Computed values

formula  space group  system  theory  computed band gap [eV]
N₂ScTi  R-3m  -  DFT-HSE06  0.00
MoSi₂Ti₃  P-3m1  using the Ti₃MoAl₂ cell parameters  SCAN+rVV10  0.00
lithium hexafluorotantalate (LiTaF₆)  C2/m  using the LiVF₆ cell parameters  DFT-HSE06  8.48
GaNSr  P4/nmm  -3% uniaxial deformation along [100], cell otherwise fixed  DFT-HSE06  0.00